- trigonal SnSSe (P3m1), freestanding sheet, 3-layer: r2SCAN+rVV10 (remark: doubtful) ionization potential 6.17 eV